a single Mo adatom on Mo(110) with Zn in a quarter of its top layer | transition-state theory on r2SCAN+rVV10 (remark: not checked against measurements; the added element's arrangement is assumed) | single-path hopping rate in the most favorable direction at 25 °C 1.8e-10 s⁻¹ | single-path hopping rate in the most favorable direction at 100 °C 5.6e-06 s⁻¹ | single-path hopping rate in the most favorable direction at 250 °C 0.71 s⁻¹ | single-path hopping rate in the most favorable direction at 400 °C 480 s⁻¹
gas-phase protolysis Ni(CH2CHCH2)Cp + CH3OH → Ni(CH3O)Cp + CH3CHCH2 | transition-state theory with Eckart tunneling on ωB97M-V//ωB97X-D3(BJ) (remark: this method missed its lab check on rates; needs a change of spin, so may be far slower) | log10 of the high-pressure-limit rate constant (cm³ molecule⁻¹ s⁻¹) for the triplet pathway at 100 °C -21.2 | log10 of the high-pressure-limit rate constant (cm³ molecule⁻¹ s⁻¹) for the triplet pathway at 200 °C -19.6 | log10 of the high-pressure-limit rate constant (cm³ molecule⁻¹ s⁻¹) for the triplet pathway at 300 °C -18.5 | log10 of the high-pressure-limit rate constant (cm³ molecule⁻¹ s⁻¹) for the triplet pathway at 400 °C -17.6